First-principles data

According to r2SCAN+rVV10, Sn₂MgO₂Cl₂ (space group #12) has a density of 4.413 g cm⁻³, an average nearest-neighbor distance of 2.213 angstrom, an a-axis length of 11.93 angstrom, a unit-cell parameter b of 3.547 angstrom, a cell length c of 7.904 angstrom and a lattice angle β of the conventional cell of 124.8 deg.

At the evGW@r2SCAN level, Cu₂MgSiSe₂Te₂ (space group #42) shows a calculated smallest direct gap of 1.379 eV.

At the PET-OMat-S (machine-learned potential) level, K₃MgCdBiO₆ (space group #5) shows an average volume per atom of 15.1 Å³ per atom.

According to LDA, CoGeN₂ (space group #194) (remark: without LO-TO splitting) has an ω_max(Γ) of 717 1/cm.

According to HSE06, Ba₂AuCu intermetallic (space group #160) has an elastic stiffness coefficient c13 of 7.62 GPa, an elastic stiffness coefficient c33 of 22.46 GPa, an elastic stiffness coefficient c44 of 4.30 GPa, a Poisson's ratio (Hill) of 0.308, a speed of sound (longitudinal, polycrystalline) of 2.249 km s⁻¹ and an aggregate shear-wave velocity V_S of 1.184 km s⁻¹.

At the HSE06 level, MgPtPdAl intermetallic (space group #216) shows an elastic stiffness coefficient c44 of 75.59 GPa and a Poisson's ratio (Hill) of 0.395.

According to LDA, Cd2Fe3Si (space group R-3m) (+1.6% biaxial strain in the (0001) plane) has a net spin moment of 0.88 μB/atom.

At the LDA level, the cesium silver bromide CsAg₃Br₄ (space group #221) shows a bulk modulus K of 38 GPa.

According to optPBE-vdW, the osmium aluminum oxide OsAlO₄ (space group #14) has a net spin moment of 0.11 μB/atom.

According to HSE06, Cs₂TeCl₂Br₄ (space group #139) has a calculated electronic band gap of 2.91 eV.

At the r2SCAN+D3(BJ) level, Pt₃Se₄Te₂ (space group #156) (uniaxial [112̄0] strain of +0.8%) shows a N(E) within ~0.2 eV of E_F of 0.288 states/eV per atom, a ΔE vs. the undeformed cell of 0.545 meV atom⁻¹ and a σ_uniaxial (tensile > 0) of 0.969 GPa.

According to PBEsol, CaO3 (space group Aea2) (remark: without LO-TO splitting) has an ω_max(Γ) of 923 1/cm.

At the PET-OMat-S (machine-learned potential) level, Au₂CuAl intermetallic (space group #65) shows a formation energy from the elements of -0.26 eV per atom.

At the PBEsol level, SnSiGe₂ (space group #160) shows an a-axis length of 4.115 angstrom, a cell length c of 20.25 angstrom, a density of 4.902 g cm⁻³, an average nearest-neighbor distance of 2.458 angstrom, a minimum distance from Sn to its nearest neighbors of 2.576 angstrom and a longest Sn bond length in the first coordination shell of 2.645 angstrom.

According to LDA, Ca₂Ni intermetallic (space group #140) has a N(E) within ~0.2 eV of E_F of 0.654 states/eV per atom.

According to r2SCAN, WNi₄ intermetallic (space group #166) has a lowest optical-branch frequency at the BZ center (negative for an imaginary mode) of 73.18 1/cm.

According to r2SCAN, the scandium nickel rhodium boride Sc₂Ni₅RhB₄ (space group #65) has a formation energy from the elements of -0.55 eV per atom.

At the N12 level, the silver gallium selenide AgGaSe₂ (space group #38) shows a formation energy from the elements of -0.17 eV per atom. Experiment gives AgGaSe2 (I-42d) a formation enthalpy of -239.4 kJ/mol, or -0.6203 eV/atom (298 K, EMF).

According to r2SCAN+D3(BJ), Ir₄Se₃SF₄ (space group #160) has a hole eff. mass (directional harmonic avg.) of 0.856 m₀, a highest Gamma-point phonon wavenumber of the calculated cell of 425.9 1/cm and a mixing energy relative to IrSF and IrSeF in the R3m structure of 0.129 meV atom⁻¹.

At the BEEF-vdW level, the molybdenum boride MoB₂ (space group #59) shows a lowest optical-branch frequency at the BZ center (negative for an imaginary mode) of 224.6 1/cm.

According to SevenNet-l3i5 (machine-learned potential), V2Co3 (space group I4/mmm) (at 16 GPa) has a lowest optical-branch frequency at the BZ center (negative for an imaginary mode) of 123.3 1/cm.

According to r2SCAN, Ta₂Ni intermetallic (space group #129) has a lowest optical-branch frequency at the BZ center (negative for an imaginary mode) of 76.67 1/cm.

According to r2SCAN, BaZnOTe (space group #156) has a hole eff. mass (directional harmonic avg.) of 0.319 m₀.

According to LDA, the potassium phosphide KP₃ (space group #140) has an average volume per atom of 26.9 Å³ per atom.